DFT results

HSE06 + SOC run on AlAs0.625P0.375/Ge on Ge(110) finished: hole barrier from the first layer into the second = -1.384 eV, computed first layer's gap = 1.987 eV, computed second layer's gap = 0.716 eV
a dielectric-dependent hybrid + SOC run on SrTi0.75Ge0.25O3/La0.5Y0.5ScO3 heterojunction (substrate: SrTiO3(001)) finished: hole barrier from the first layer into the second = 0.168 eV, computed first layer's gap = 3.569 eV, computed second layer's gap = 6.366 eV